First-principles data

LDA on r2SCAN+rVV10 geometries gives a free-standing (110) film of 6 cation layers cut from rutile (P42/mnm) GeO2 (2×1 cell, bare, doped with 1 Hf for Ge per 36 Å² cell, dopants in the outermost cation layer) (remark: not checked against measurements) a solution energy (taking up monoclinic HfO2 and giving off rutile GeO2) of 1.221 eV per Hf and a change on doping in the vacuum-level step (face near the dopants minus far face) of -0.21 eV.
one-shot HSE06 on r2SCAN+rVV10 orbitals and geometries gives a 6-cation-layer (0001) free-standing slab of La₂O₃ in the hexagonal P-3m1 phase (indexed on a 3.9 × 3.9 × 6.1 Å cell, 2×2 cell, bare, doped with 1 Hf for La and 1 N for O per 53 Å² cell, dopants in the second cation layer) (remark: not checked against measurements) a solution energy (taking up monoclinic HfO2 and NH3 and giving off hexagonal La2O3 and H2O) of 3.198 eV per Hf.